DFT results

crystal; system; method; remark; core-level Zn 2p binding-energy shift (relative to its element's mean in the defect-free film) [eV]
glassy InGaZnO4; "Zn atom (with a share of the trapped electrons; neighbours O at 2.02, 2.05 and 2.09 Å; nearest metal Ga at 2.38 Å; 1.51 Å from the defect) at an O vacancy (charge 0; the missing O was bonded to 1 In, 1 Ga and 2 Zn; nearest metals Zn at 1.5 Å, Ga at 2.0 Å, Zn at 2.3 Å, In at 2.9 Å and Ga at 3.3 Å)"; LAK ΔSCF on r²SCAN geometries; "not checked against measurements; a learned potential made the glass"; -0.04